crystal	space group	system	theory	remark	volume [Å³/atom]
CaCoF5	C2/m, #12	biaxially strained by -3% in the (001) plane	DFT-r2SCAN	-	13.7
Al2CrTeO8	Cmmm, #65	-	PET-OMat-S (machine-learned potential)	-	10.0
Cu2HgSiS3Se	Cm, #8	-	DFT-HSE06	-	20.3
Sr2UCdO6	Fm-3m, #225	-	HSE12s	-	15.3
Fr2AsOF5	I4mm	-2.4% uniaxial strain along [110]	DFT-r2SCAN	-	21.7
SiCl4	I-43m, #217	1 GPa	rVV10	-	28.5
Fe4Ag3Pt2	Imm2, #44	-	DFT-PBEsol	-	14.1
NbTa2Ge2Si4	Fmm2, #42	-	vdW-DF3-opt1	-	15.2
CdMoF6	R-3, #148	biaxially strained by -1.6% in the (0001) plane	PET-OMat-S (machine-learned potential)	doubtful: it relaxed to a cell whose proportions differ from the given one's by over 8%	16.5
K2SnI6	Fm-3m, #225	-	DFT-r2SCAN	-	43.7
IrP	Pnma, #62	-	DFT-PBEsol	-	14.2
Hf2Zr2Se7Te	Pm, #6	uniaxial strain ε = +1.5% along [100]	MACE-MPA-0+D3(BJ) (machine-learned potential)	-	25.3